DFT results

According to r2SCAN+rVV10 with HSE06 band edges, an Al (111) contact to ZrGeO₄ (001) (remark: this method failed a lab check: a barrier's change between two metals on one substrate) has an electron barrier height of 0.878 eV and a hole barrier height of 4.94 eV. At the r2SCAN+rVV10 with HSE06 band edges level, the YPtSb (110)/Si₃Ge (112) [diamond structure (110)] heterojunction shows a ΔEv (YPtSb relative to Si₃Ge) of 0.612 eV and a ΔEc (YPtSb relative to Si₃Ge) of 0.429 eV. At the r2SCAN+rVV10 with HSE06 band edges level, an Yb (100) contact to SrHCl (001) (remark: this method failed a lab check: a barrier's change between two metals on one substrate) shows an electron barrier height of 0.386 eV and a hole barrier height of 4.66 eV. According to r2SCAN+rVV10, RbCl (110) grown on Na₅NpO₆ (010) has an interface separation energy of 0.408 J/m², a closest atomic contact across the interface of 2.78 Å and a dipole-induced potential shift at the interface of 0.312 eV. According to r2SCAN+rVV10, Fm-3m Ag(111) on R-3c Cr2O3(0001) (remark: this method failed a lab check: work of separation) has an interface separation energy of 1.10 J/m². At the r2SCAN+rVV10 level, BaZrN₂ (001) grown on Sr₂Si (001) shows an interface separation energy of 0.852 J/m², a closest atomic contact across the interface of 2.55 Å and a dipole-induced potential shift at the interface of -1.34 eV. At the HSE06+SOC level, Al0.625Ga0.375N/Al0.375Ga0.625N on GaN(0001) (remark: this method failed a lab check: barrier for holes) shows a ΔEv (Al₀.₆₂₅Ga₀.₃₇₅N relative to Al₀.₃₇₅Ga₀.₆₂₅N) of -0.105 eV. According to r2SCAN+rVV10 with HSE06 band edges, the MgF₂ (100)/CaTiO₃ (001) heterojunction has a ΔEv (MgF₂ relative to CaTiO₃) of -2.59 eV and a ΔEc (MgF₂ relative to CaTiO₃) of 3.12 eV. At the r2SCAN+rVV10 with HSE06 band edges level, the Gd₂O₃ (110)/GaSb (110) heterojunction (remark: 4f levels left out) shows a ΔEv (Gd₂O₃ relative to GaSb) of -2.52 eV and a ΔEc (Gd₂O₃ relative to GaSb) of 2.26 eV. At the r2SCAN+rVV10 level, ZnGeAs₂ (101) grown on CsICl₂ (01-12) shows an interface separation energy of 0.525 J/m², a closest atomic contact across the interface of 2.25 Å and a dipole-induced potential shift at the interface of -0.959 eV. At the r2SCAN+rVV10 level, Au (111) grown on AlF₃ (10-11), lattice match 2 (remark: this method failed a lab check: work of separation) shows an interface separation energy of 0.239 J/m². At the r2SCAN+rVV10 level, KCuO₂ (010) grown on CuGaSe₂ (101), lattice match 2 shows an interface separation energy of 0.156 J/m², a closest atomic contact across the interface of 3.29 Å and a dipole-induced potential shift at the interface of -0.924 eV. According to r2SCAN+rVV10 with HSE06 band edges, monolayer BN stacked on monolayer BiI₃ (remark: this method failed a lab check: barrier for holes) has a ΔEv (BiI₃ relative to BN) of -0.108 eV. At the HSE06+SOC level, the interface of Ge₁₋ₓSnₓ (x = 0.125) with Si₁₋ₓGeₓ (x = 0.75) on Ge(001) shows a ΔEc (Si₀.₂₅Ge₀.₇₅ relative to Ge₀.₈₇₅Sn₀.₁₂₅) of -0.000226 eV, a ΔEv (Ge₀.₈₇₅Sn₀.₁₂₅ relative to Si₀.₂₅Ge₀.₇₅) of 0.405 eV and a calculated Eg(Si₀.₂₅Ge₀.₇₅) of 0.788 eV. According to r2SCAN+rVV10, Y₂Si₂O₇ (111) with an Au (111) overlayer (remark: this method failed a lab check: a work of adhesion's change between two substrates) has a work of interfacial separation per unit area of 0.680 J/m², an adhesion energy Wad (capped at twice the metal's surface energy) of 0.678 J/m² and a contact angle θ of 117 degrees. According to r2SCAN+rVV10 with HSE06 band edges, the BeTe (100)/ZnTe (100) heterojunction, lattice match 2 has a ΔEv (BeTe relative to ZnTe) of 0.0991 eV and a ΔEc (BeTe relative to ZnTe) of 0.449 eV. At the r2SCAN+rVV10 level, Ta (110) grown on La₂TiO₅ (100) (remark: this method failed a lab check: work of separation) shows an interface separation energy of 2.22 J/m². At the r2SCAN+rVV10 with HSE06 band edges level, a TiSe₂ (0001) contact to Cu₂ZnSiS₄ (010) (remark: this method failed a lab check: a barrier's change between two metals on one substrate) shows an electron barrier height of 2.03 eV and a hole barrier height of 0.667 eV. At the r2SCAN level, Y₃Zr₂N₄ (yttrium zirconium nitride) [C2/m] shows a V/N of 15 A^3/atom. According to r2SCAN+rVV10, Ia-3 AgSbF6(110) on F-43m YPtSb(110) has an interface separation energy of 2.11 J/m², a closest atomic contact across the interface of 2.14 Å and a dipole-induced potential shift at the interface of 2.46 eV. According to r2SCAN+rVV10, SrFI on MoSSe has an interface binding energy of 12.0 meV/Å², a d_int of 3.71 Å and an interface dipole (ID) of -0.0811 eV. At the r2SCAN+rVV10 level, ZnTe (110) grown on cubic LaAlO₃ (110) shows an interface separation energy of 0.467 J/m², a closest atomic contact across the interface of 1.95 Å and a dipole-induced potential shift at the interface of 0.523 eV. At the r2SCAN+rVV10 level, ErAuSn (100) grown on Rb₂S₅ (001) shows an interface separation energy of 1.95 J/m², a closest atomic contact across the interface of 2.44 Å and a dipole-induced potential shift at the interface of -0.0730 eV. At the r2SCAN+rVV10 with HSE06 band edges level, the Y₆WO₁₂ (10-11)/AlF₃ (0001) heterojunction shows a ΔEv (Y₆WO₁₂ relative to AlF₃) of 4.42 eV and a ΔEc (Y₆WO₁₂ relative to AlF₃) of -1.91 eV.